First-principles data

According to ωB97M-V/SMD//B3LYP-D4, Si-Si bond cleavage in Si(SiH3)2(OH)-SiH3 (a cluster model of silicon) by OH⁻ in aqueous solution (no added explicit waters, c(etchant) = 1 mol dm⁻³, via an associative pathway) (remark: this method missed its lab check; the change with temperature is unreliable; with so few waters the barrier may be far off) has a Gibbs energy barrier at 80 °C (largest rise from the reactants or any minimum reached first) of 59.3 kJ/mol and a log10 of the Eyring rate per bond in s⁻¹ (80 °C, 1 mol/L of etchant) of 4.1.
At the ωB97M-V/SMD//B3LYP-D4 level, the aqueous cleavage of the Y-O bond of YCl2(H2O)-OY(OH)2(H2O) (a cluster model of Y2O3) by water (3 further explicit waters, in pure water, hydrolysis) (remark: this method missed its lab check; the change with temperature is unreliable; the metal has fewer neighbors than in many solids, so may react far more easily than its film; the metal may hold too few waters; ωB97M-V's barriers on metals are below measured ones; forms with a further bridge, which can be much lower, were left out) shows a Gibbs energy barrier at 80 °C (largest rise from the reactants or any minimum reached first) of 60.0 kJ/mol, a log10 of the Eyring rate per bond in s⁻¹ (80 °C, in pure water) of 4.0, a Gibbs energy barrier at 160 °C (largest rise from the reactants or any minimum reached first) of 62.7 kJ/mol and a log10 of the Eyring rate per bond in s⁻¹ (160 °C, in pure water) of 5.4.
At the ωB97M-V/SMD//B3LYP-D4 level, the aqueous reaction Si(CH3)(OH)2-OSiH3 + H2O (Si–O cleavage, low-k organosilicate cluster model) (model with 2 extra explicit waters, reacting associatively in pure water) (remark: this method missed its lab check; the change with temperature is unreliable) shows a Gibbs energy barrier at 80 °C (largest rise from the reactants or any minimum reached first) of 127.9 kJ/mol, a log10 of the Eyring rate per bond in s⁻¹ (80 °C, in pure water) of -6.0, a Gibbs energy barrier at 160 °C (largest rise from the reactants or any minimum reached first) of 144.4 kJ/mol and a log10 of the Eyring rate per bond in s⁻¹ (160 °C, in pure water) of -4.5.
At the ωB97M-V/SMD//B3LYP-D4 level, the aqueous oxidation of the Ge-Si bond of Ge(OH)-Si at a corner of a ten-atom cage cut from silicon and capped with H, as on a (111) face, with Si elsewhere (a cluster model of SiGe) by HO2⁻ (with 3 extra water molecules treated explicitly, 1 mol L⁻¹ etchant, oxidation via a multistep mechanism) (remark: this method missed its lab check; the change with temperature is unreliable; ωB97M-V's barriers for Ge and SiGe are far above those from measured etch rates) shows a Gibbs energy barrier at 80 °C (largest rise from the reactants or any minimum reached first) of 40.3 kJ/mol and a log10 of the Eyring rate per bond in s⁻¹ (80 °C, 1 mol/L of etchant) of 6.9.
According to ωB97M-V/SMD//B3LYP-D4, oxidation in aqueous solution of the Si-Si bond in SiF-Si at a corner atom of a ten-silicon-atom cage capped with H, mimicking a (111) face, by H2O2 together with HF (3 additional explicit water molecules, 1 M preassociated etchant, stepwise oxidation) (remark: this method missed its lab check; the change with temperature is unreliable) has a Gibbs energy barrier at 80 °C (largest rise from the reactants or any minimum reached first) of 96.1 kJ/mol and a log10 of the Eyring rate per bond in s⁻¹ (80 °C, 1 mol/L of preassociated etchant) of -1.4.
According to ωB97M-V/SMD//B3LYP-D4, the aqueous cleavage of the In-O bond of In(OH)2(H2O)-OSn(OH)3 (a cluster model of an oxide of In, Ga, Zn or Sn, such as IGZO or ITO) by H2O2 (keeping its O-O bond) (with 3 extra explicit water molecules and 1 M etchant, route where the new group first attaches to the metal) (remark: this method missed its lab check; the change with temperature is unreliable; the metal has fewer neighbors than in many solids, so may react far more easily than its film; the metal may hold too few waters; ωB97M-V's barriers on metals are below measured ones; forms with a further bridge, which can be much lower, were left out) has a Gibbs energy barrier at 80 °C (largest rise from the reactants or any minimum reached first) of 52.5 kJ/mol and a log10 of the Eyring rate per bond in s⁻¹ (80 °C, 1 mol/L of etchant) of 5.1.
At the ωB97M-V/SMD//B3LYP-D4 level, the attack of HF2⁻, accompanied by NH4⁺, that cleaves the Ge–Si bond of GeH(SiH3)2-SiH3 (a molecular model of SiGe) in water (reactants plus 3 explicit H2O, preformed etchant complex conc. 1 M, direct non-adduct route) (remark: this method missed its lab check; the change with temperature is unreliable; ωB97M-V's barriers for Ge and SiGe are far above those from measured etch rates) shows a Gibbs energy barrier at 80 °C (largest rise from the reactants or any minimum reached first) of 183.8 kJ/mol and a log10 of the Eyring rate per bond in s⁻¹ (80 °C, 1 mol/L of preassociated etchant) of -14.3.
At the ωB97M-V/SMD//B3LYP-D4 level, Si–N bond cleavage in Si(CH3)2(NH2)-NHSiH3 (a cluster model of SiCN) by aqueous F⁻ in the presence of NH4⁺ (3 more waters included explicitly, 1 mol dm⁻³ etchant with its components already associated, proceeds associatively) (remark: this method missed its lab check; the change with temperature is unreliable; ωB97M-V's Si-N barriers are far below those from measured etch rates) shows a Gibbs energy barrier at 80 °C (largest rise from the reactants or any minimum reached first) of 77.3 kJ/mol and a log10 of the Eyring rate per bond in s⁻¹ (80 °C, 1 mol/L of preassociated etchant) of 1.4.
At the ωB97M-V/SMD//B3LYP-D4 level, the aqueous cleavage of the Si-H bond of SiH2(GeH3)-H (a cluster model of SiGe) by acid hydrolysis with H3O⁺ (3 further explicit waters, etchant at 1 mol/L, direct path with no adduct) (remark: this method missed its lab check; the change with temperature is unreliable; probably too high, as the hydronium must stay beside the bond) shows a Gibbs energy barrier at 80 °C (largest rise from the reactants or any minimum reached first) of 142.5 kJ/mol, a log10 of the Eyring rate per bond in s⁻¹ (80 °C, 1 mol/L of etchant) of -8.2, a Gibbs energy barrier at 160 °C (largest rise from the reactants or any minimum reached first) of 156.7 kJ/mol and a log10 of the Eyring rate per bond in s⁻¹ (160 °C, 1 mol/L of etchant) of -5.9.
According to ωB97M-V/SMD//B3LYP-D4, the cleavage of the Sn–O bond by HF in water for the SnF3-OSn(OH)3 cluster model of SnO2 (with 3 extra explicit water molecules and 1 M etchant, route where the new group first attaches to the metal) (remark: this method missed its lab check; the change with temperature is unreliable; the metal has fewer neighbors than in many solids, so may react far more easily than its film; the metal may hold too few waters; ωB97M-V's barriers on metals are below measured ones; forms with a further bridge, which can be much lower, were left out) has a Gibbs energy barrier at 80 °C (largest rise from the reactants or any minimum reached first) of 69.4 kJ/mol and a log10 of the Eyring rate per bond in s⁻¹ (80 °C, 1 mol/L of etchant) of 2.6.
According to ωB97M-V/SMD//B3LYP-D4, the cleavage of the Si–O bond by aqueous H2F3⁻ in the Si(OH)F2-OSi(OH)3 cluster model of SiO2 (3 additional explicit water molecules, 1 M etchant, associative mechanism) (remark: this method missed its lab check; the change with temperature is unreliable) has a Gibbs energy barrier at 80 °C (largest rise from the reactants or any minimum reached first) of 29.6 kJ/mol and a log10 of the Eyring rate per bond in s⁻¹ (80 °C, 1 mol/L of etchant) of 8.5.
At the ωB97M-V/SMD//B3LYP-D4 level, the aqueous oxidation of the Ga-As bond of Ga(OH)2(H2O)-AsH2 (a cluster model of GaAs) by H2O2 with H3O⁺ (3 further explicit waters, etchant at 1 mol/L, its parts already together, multistep oxidation) (remark: this method missed its lab check; the change with temperature is unreliable; probably too high, as this functional overestimates saddles with a long O-O bond; the metal has fewer neighbors than in many solids, so may react far more easily than its film; the metal may hold too few waters; ωB97M-V's barriers on metals are below measured ones) shows a Gibbs energy barrier at 80 °C (largest rise from the reactants or any minimum reached first) of 106.0 kJ/mol and a log10 of the Eyring rate per bond in s⁻¹ (80 °C, 1 mol/L of preassociated etchant) of -2.8.
At the ωB97M-V/SMD//B3LYP-D4 level, the aqueous cleavage of the Sn-N bond of Sn(OH)3-NHSn(OH)3 (a cluster model of the oxidised surface of a nitride of Sn) by H3PO4 (3 further explicit waters, etchant at 1 mol/L, a path on which the metal first binds the new group) (remark: this method missed its lab check; the change with temperature is unreliable; rough, as its top isn't a saddle; the metal has fewer neighbors than in many solids, so may react far more easily than its film; the metal may hold too few waters; ωB97M-V's barriers on metals are below measured ones; forms with a further bridge, which can be much lower, were left out) shows a Gibbs energy barrier at 80 °C (largest rise from the reactants or any minimum reached first) of 71.2 kJ/mol, a log10 of the Eyring rate per bond in s⁻¹ (80 °C, 1 mol/L of etchant) of 2.3, a Gibbs energy barrier at 160 °C (largest rise from the reactants or any minimum reached first) of 71.9 kJ/mol and a log10 of the Eyring rate per bond in s⁻¹ (160 °C, 1 mol/L of etchant) of 4.3.
At the ωB97M-V/SMD//B3LYP-D4 level, Ge–Ge bond scission by OH⁻ in water for the germanium model cluster Ge(GeH3)(OH)2–GeH3 (6 additional explicit water molecules, 1 M etchant, associative mechanism) (remark: this method missed its lab check; the change with temperature is unreliable; ωB97M-V's barriers for Ge and SiGe are far above those from measured etch rates) shows a Gibbs energy barrier at 80 °C (largest rise from the reactants or any minimum reached first) of 76.6 kJ/mol and a log10 of the Eyring rate per bond in s⁻¹ (80 °C, 1 mol/L of etchant) of 1.5.
At the ωB97M-V/SMD//B3LYP-D4 level, aqueous-phase Ge–O bond scission by HF + H3O⁺ in the SiGe model cluster GeH(SiH3)2-OH (3 more waters included explicitly, 1 mol dm⁻³ etchant with its components already associated, proceeds associatively) (remark: this method missed its lab check; the change with temperature is unreliable; rough, as its top isn't a saddle) shows a Gibbs energy barrier at 80 °C (largest rise from the reactants or any minimum reached first) of 19.7 kJ/mol and a log10 of the Eyring rate per bond in s⁻¹ (80 °C, 1 mol/L of preassociated etchant) of 9.9.
At the ωB97M-V/SMD//B3LYP-D4 level, breaking of the Si–O bond in the SiO2 model compound Si(OSiH3)(OH)F-OSiH3 by HF combined with HCl under aqueous conditions (3 more waters included explicitly, 1 mol dm⁻³ etchant with its components already associated, proceeds associatively) (remark: this method missed its lab check; the change with temperature is unreliable) shows a Gibbs energy barrier at 80 °C (largest rise from the reactants or any minimum reached first) of 58.0 kJ/mol and a log10 of the Eyring rate per bond in s⁻¹ (80 °C, 1 mol/L of preassociated etchant) of 4.3.
At the ωB97M-V/SMD//B3LYP-D4 level, the aqueous cleavage of the Ge-O bond of Ge(GeH3)(OH)2-OGeH3 (a cluster model of germanium's native oxide) by water (model with 3 extra explicit waters, reacting associatively in pure water) (remark: this method missed its lab check; the change with temperature is unreliable) shows a Gibbs energy barrier at 80 °C (largest rise from the reactants or any minimum reached first) of 101.8 kJ/mol, a log10 of the Eyring rate per bond in s⁻¹ (80 °C, in pure water) of -2.2, a Gibbs energy barrier at 160 °C (largest rise from the reactants or any minimum reached first) of 118.0 kJ/mol and a log10 of the Eyring rate per bond in s⁻¹ (160 °C, in pure water) of -1.3.
At the ωB97M-V/SMD//B3LYP-D4 level, the aqueous oxidation of the Ge-Ge bond of GeH(GeH3)2-GeH3 (a cluster model of germanium) by H2O2 with HF (3 further explicit waters, etchant at 1 mol/L, its parts already together, one-step oxidation) (remark: this method missed its lab check; the change with temperature is unreliable; B3LYP-D4 and ωB97M-V disagree, so the saddle may be misplaced; probably too high, as this functional overestimates saddles with a long O-O bond; ωB97M-V's barriers for Ge and SiGe are far above those from measured etch rates) shows a Gibbs energy barrier at 80 °C (largest rise from the reactants or any minimum reached first) of 169.5 kJ/mol and a log10 of the Eyring rate per bond in s⁻¹ (80 °C, 1 mol/L of preassociated etchant) of -12.2.
At the ωB97M-V/SMD//B3LYP-D4 level, the rupture of the silicon–silicon bond in a SiH2F-SiH3 cluster representing silicon by HF together with H3O⁺ in aqueous medium (3 more waters included explicitly, 1 mol dm⁻³ etchant with its components already associated, proceeds associatively) (remark: this method missed its lab check; the change with temperature is unreliable) shows a Gibbs energy barrier at 80 °C (largest rise from the reactants or any minimum reached first) of 125.1 kJ/mol and a log10 of the Eyring rate per bond in s⁻¹ (80 °C, 1 mol/L of preassociated etchant) of -5.6.
According to ωB97M-V/SMD//B3LYP-D4, Si–N bond cleavage by aqueous H2F3⁻ in the silicon nitride cluster model Si(NHSiH3)2(NH2)-NHSiH3 (3 additional explicit water molecules, 1 M etchant, associative mechanism) (remark: this method missed its lab check; the change with temperature is unreliable; probably overstates the barrier, as another protonated group would leave first; ωB97M-V's Si-N barriers are far below those from measured etch rates) has a Gibbs energy barrier at 80 °C (largest rise from the reactants or any minimum reached first) of 39.6 kJ/mol and a log10 of the Eyring rate per bond in s⁻¹ (80 °C, 1 mol/L of etchant) of 7.0.
According to ωB97M-V/SMD//B3LYP-D4, aqueous hydrolytic cleavage of the Si–Si bond of SiH3–SiH3 by water, a molecular cluster model of silicon (direct path (no adduct), 1 extra explicit water, pure water) (remark: this method missed its lab check; the change with temperature is unreliable) has a Gibbs energy barrier at 80 °C (largest rise from the reactants or any minimum reached first) of 160.9 kJ/mol, a log10 of the Eyring rate per bond in s⁻¹ (80 °C, in pure water) of -10.9, a Gibbs energy barrier at 160 °C (largest rise from the reactants or any minimum reached first) of 170.7 kJ/mol and a log10 of the Eyring rate per bond in s⁻¹ (160 °C, in pure water) of -7.6.
At the ωB97M-V/SMD//B3LYP-D4 level, the cleavage of the Al–N bond by HBr in water for the AlCl2(H2O)-NH2 cluster model of AlN (with 3 extra waters treated explicitly, 1 mol L⁻¹ preassembled etchant, metal first coordinates the incoming group) (remark: this method missed its lab check; the change with temperature is unreliable; the metal has fewer neighbors than in many solids, so may react far more easily than its film; the metal may hold too few waters; ωB97M-V's barriers on metals are below measured ones) shows a Gibbs energy barrier at 80 °C (largest rise from the reactants or any minimum reached first) of 92.6 kJ/mol and a log10 of the Eyring rate per bond in s⁻¹ (80 °C, 1 mol/L of preassociated etchant) of -0.8.
According to ωB97M-V/SMD//B3LYP-D4, Si–N bond cleavage in the silicon nitride cluster model Si(NHSiH3)2(NH2)-NH2 by F⁻ with NH4⁺ in aqueous solution (3 more waters included explicitly, 1 mol dm⁻³ etchant with its components already associated, proceeds associatively) (remark: this method missed its lab check; the change with temperature is unreliable; ωB97M-V's Si-N barriers are far below those from measured etch rates) has a Gibbs energy barrier at 80 °C (largest rise from the reactants or any minimum reached first) of 52.6 kJ/mol and a log10 of the Eyring rate per bond in s⁻¹ (80 °C, 1 mol/L of preassociated etchant) of 5.1.
At the ωB97M-V/SMD//B3LYP-D4 level, the aqueous reaction in which the HO2⁻ anion oxidizes the silicon–tin bond of the SiGeSn model cluster SiH3-SnH3 (with 3 extra water molecules treated explicitly, 1 mol L⁻¹ etchant, oxidation via a multistep mechanism) (remark: this method missed its lab check; the change with temperature is unreliable) shows a Gibbs energy barrier at 80 °C (largest rise from the reactants or any minimum reached first) of 39.9 kJ/mol and a log10 of the Eyring rate per bond in s⁻¹ (80 °C, 1 mol/L of etchant) of 7.0.
At the ωB97M-V/SMD//B3LYP-D4 level, HF-assisted peracetic acid oxidation of the Si–H bond in Si(SiH3)(OH)2-H in water (Si cluster model) (3 additional explicit water molecules, 1 M preassociated etchant, stepwise oxidation) (remark: this method missed its lab check; the change with temperature is unreliable) shows a Gibbs energy barrier at 80 °C (largest rise from the reactants or any minimum reached first) of 113.7 kJ/mol and a log10 of the Eyring rate per bond in s⁻¹ (80 °C, 1 mol/L of preassociated etchant) of -4.0.
According to ωB97M-V/SMD//B3LYP-D4, the SiF3-CH2NH2 cluster (modelling a low-k film, as deposited or after a plasma) undergoing Si-C bond cleavage by OH⁻ in water (3 additional explicit water molecules, 1 M etchant, associative mechanism) (remark: this method missed its lab check; the change with temperature is unreliable) has a Gibbs energy barrier at 80 °C (largest rise from the reactants or any minimum reached first) of 109.7 kJ/mol and a log10 of the Eyring rate per bond in s⁻¹ (80 °C, 1 mol/L of etchant) of -3.4.
At the ωB97M-V/SMD//B3LYP-D4 level, the aqueous reaction in which the ClO⁻ anion oxidizes the silicon–germanium bond of the SiGe model cluster SiH(OH)2-GeH3 (with 3 extra water molecules treated explicitly, 1 mol L⁻¹ etchant, oxidation via a multistep mechanism) (remark: this method missed its lab check; the change with temperature is unreliable; only the oxidant's O transfer was searched, and its Cl transfer may be much faster; ωB97M-V's barriers for Ge and SiGe are far above those from measured etch rates) shows a Gibbs energy barrier at 80 °C (largest rise from the reactants or any minimum reached first) of 45.4 kJ/mol and a log10 of the Eyring rate per bond in s⁻¹ (80 °C, 1 mol/L of etchant) of 6.2.
According to ωB97M-V/SMD//B3LYP-D4, the cleavage of the Zr–O bond by aqueous OH⁻ in the Zr(OH)3-OZr(OH)3 cluster model of ZrO2 (microsolvated with 1 extra H2O, 1 mol·L⁻¹ etchant, hydrolysis mechanism) (remark: this method missed its lab check; the change with temperature is unreliable; the metal has fewer neighbors than in many solids, so may react far more easily than its film; the metal may hold too few waters; with so few waters the barrier may be far off; ωB97M-V's barriers on metals are below measured ones; forms with a further bridge, which can be much lower, were left out) has a Gibbs energy barrier at 80 °C (largest rise from the reactants or any minimum reached first) of 58.4 kJ/mol and a log10 of the Eyring rate per bond in s⁻¹ (80 °C, 1 mol/L of etchant) of 4.2.
According to ωB97M-V/SMD//B3LYP-D4, the aqueous cleavage of the B-O bond of B(OH)2-OSi(OH)3 (a cluster model of borosilicate glass) by HF (1 further explicit water, etchant at 1 mol/L, associative path) (remark: this method missed its lab check; the change with temperature is unreliable) has a Gibbs energy barrier at 80 °C (largest rise from the reactants or any minimum reached first) of 75.8 kJ/mol and a log10 of the Eyring rate per bond in s⁻¹ (80 °C, 1 mol/L of etchant) of 1.7.
According to ωB97M-V/SMD//B3LYP-D4, the wet-etch reaction in which liquid water breaks the Si-Si bond of silicon modeled as a Si(OH)3-Si(SiH3)3 cluster (model with 3 extra explicit waters, reacting associatively in pure water) (remark: this method missed its lab check; the change with temperature is unreliable) has a Gibbs energy barrier at 80 °C (largest rise from the reactants or any minimum reached first) of 76.1 kJ/mol, a log10 of the Eyring rate per bond in s⁻¹ (80 °C, in pure water) of 1.6, a Gibbs energy barrier at 160 °C (largest rise from the reactants or any minimum reached first) of 89.1 kJ/mol and a log10 of the Eyring rate per bond in s⁻¹ (160 °C, in pure water) of 2.2.
According to ωB97M-V/SMD//B3LYP-D4, F⁻ attack on a SiH2(GeH3)-OH cluster representing SiGe with Si–O bond rupture in aqueous medium (3 additional explicit water molecules, 1 M etchant, associative mechanism) (remark: this method missed its lab check; the change with temperature is unreliable; rough, as its top isn't a saddle) has a Gibbs energy barrier at 80 °C (largest rise from the reactants or any minimum reached first) of 92.6 kJ/mol and a log10 of the Eyring rate per bond in s⁻¹ (80 °C, 1 mol/L of etchant) of -0.8.
According to ωB97M-V/SMD//B3LYP-D4, the aqueous cleavage of the Si-P bond of SiH2(OH)-PH2 (a cluster model of phosphorus-doped silicon) by water (helped by NH3) (3 additional explicit water molecules, 1 M etchant, associative mechanism) (remark: this method missed its lab check; the change with temperature is unreliable) has a Gibbs energy barrier at 80 °C (largest rise from the reactants or any minimum reached first) of 62.6 kJ/mol and a log10 of the Eyring rate per bond in s⁻¹ (80 °C, 1 mol/L of etchant) of 3.6.